First-principles data

GGA-PBEsol gives barium scandium bismuth nitride (Ba2ScBiN6) (P4/mmm) (uniaxial strain ε = +1.6% along [110]) a DOS within ~0.2 eV of E_F of 1.039 states/eV per atom, a ΔE vs. the undeformed cell of 0.639 meV atom⁻¹ and a σ (uniaxial, tension positive) of 0.932 GPa.
GGA-PBEsol gives Ca2Al3Ga5 intermetallic (Amm2) (+3% (010) biaxial strain) a DOS within ~0.2 eV of E_F of 0.236 states/eV per atom and a ⟨σ_∥⟩ (tension positive) of 3.201 GPa.